Calculated properties

Q: What does MACE-MPA-0 (machine-learned potential) give for tetragonal BaSrRhO₄ in I4mm?
A: The polycrystalline shear modulus in the Voigt-Reuss-Hill approximation is 45.42 GPa, the Hill Young's modulus E_H is 118.2 GPa, the second-order elastic constant C11 is 166.5 GPa, the second-order elastic constant C12 is 66.72 GPa, the second-order elastic constant C13 is 61.47 GPa and the second-order elastic constant C33 is 182.2 GPa.

Task: estimate the DFT-PBEsol result for triclinic CdSnSiGeO₇ in P1.
Answer: calculated bandgap 1.92 eV

Q: What does GLLB-SC give for zinc-blende GeC in F-43m (ε_biax = +1% in the (001) plane)?
A: The harmonic mean of the directional hole effective masses is 0.334 mₑ.

Q: What does WC give for tetragonal ZrO₂?
A: The ν (Hill average) is 0.316, the longitudinal wave velocity of the polycrystalline aggregate is 7.212 km s⁻¹, the S-wave velocity of the polycrystalline material is 3.737 km s⁻¹ and the Debye temperature from elastic constants is 557.4 K.
In the lab, it shows a Poisson's ratio of 0.31 (tetragonal, TZP ceramic). In the lab, ZrO2 (phase not stated) shows a longitudinal speed of sound of 7.02 km/s (ceramic, sample density 5.70 g/cm3) and a transverse speed of sound of 3660 m/s, or 3.66 km/s (ceramic, sample density 5.70 g/cm3).

Task: estimate the DFT (LDA) result for ferroelectric LiTaO3 in R3c (-0.5% uniaxial strain along [11-20]).
Answer: energy relative to the unstrained structure 0.176 meV/atom and tension-positive uniaxial stress -1.092 GPa

Q: What does DFT-PBEsol give for cubic MgPt in Pm-3m?
A: The density of states within about 0.2 eV of the Fermi energy is 0.485 states/eV per atom, the Fermi-surface average of v_F is 6.874 10⁵ m/s and the ΔE relative to P213 is -124.9 meV/atom.

Task: estimate the DFT-PBE result for orthorhombic CuGaO₂ in Cmmm (relaxed from Cmmm structure 1).
Answer: net magnetization 0.01 μ_B/atom

Task: estimate the PET-MAD-S 1.6 (machine-learned potential) result for monoclinic WGeSi₂O₈ in C2/m.
Answer: lowest ω_opt(Γ) (< 0 if imaginary) 156.4 1/cm

Task: estimate the MACE-MPA-0 (machine-learned potential) result for monoclinic Y₃TiO₆ in Cm.
Answer: enthalpy of formation -3.47 eV atom⁻¹

Task: estimate the MACE-MPA-0 (machine-learned potential) result for trigonal CdMn₂Te₃ in P3m1 (+1% uniaxial strain parallel to [0001]).
Answer: atomic volume 26.2 Å^3/atom

Task: estimate the DFT (LDA) result for TiMoN2 in P63/mmc (on the lattice of WMoN2).
Answer: density of states within about 0.2 eV of the Fermi energy 0.366 states/eV per atom

Q: What does DFT-r2SCAN give for trigonal Zn₂Cr₂Ti₂O₉ in P-3c1?
A: The net magnetization is 0.00 μ_B/atom.

Task: estimate the DFT-PBE result for hexagonal ZrZnP in P-62m (-1.2% uniaxial strain parallel to [0001]).
Answer: ⟨ε_⊥⟩ 0.433 %

Task: estimate the DFT-PBE result for GaAlN2 in P3m1.
Answer: calculated bandgap 2.70 eV

Q: What does DFT-r2SCAN give for tetragonal Pd₅InP in P4/mmm?
A: The calculated bandgap is 0.00 eV.

Task: estimate the DFT-r2SCAN result for orthorhombic PbHfO₃ in Pbam (+1% uniaxial strain parallel to [010]).
Answer: electron effective mass 0.35 mₑ

Task: estimate the vdW-DF-cx result for trigonal AgNi in P3m1 (remark: doubtful: it includes the strain energy of another functional's geometry).
Answer: enthalpy of formation 0.24 eV atom⁻¹

Task: estimate the rVV10 result for rhombohedral TiTaC₂ in R3m.
Answer: density of states within about 0.2 eV of the Fermi energy 0.358 states/eV per atom and Fermi-surface average of v_F 4.807 10⁵ m/s

Task: estimate the PW91 result for orthorhombic Ta₂O₅ in Pmmn (ε_biax = -1.5% in the (100) plane).
Answer: electron effective mass 0.39 mₑ

Task: estimate the DFT-PBEsol result for tetragonal KLaAu₄O₈ in I-4 (ε_biax = +1% in the (001) plane).
Answer: strain perpendicular to the (001) plane -0.702 %

Task: estimate the DFT-PBEsol result for orthorhombic YAgSTe in Pmm2.
Answer: calculated minimum direct band gap 0.526 eV

Q: What does PET-OMat-S (machine-learned potential) give for tetragonal LaYPt₄Ga₄ in P4mm (ε_biax = +1% in the (001) plane)?
A: The atomic volume is 19.4 Å^3/atom.

Q: What does DFT-HSE06 give for trigonal InGaAs₂ in P3m1?
A: The calculated minimum direct band gap is 0.415 eV.
In experiments on Ga0.5In0.5As (alloy, F-43m), the band gap is 0.72 eV (polycrystal, 300 K, direct, n = 5e16 to 2.5e18 cm-3, photoconductivity).

Task: estimate the DFT-HSE06 result for trigonal Ag₃BrI₂ in P-3m1.
Answer: calculated minimum direct band gap 1.577 eV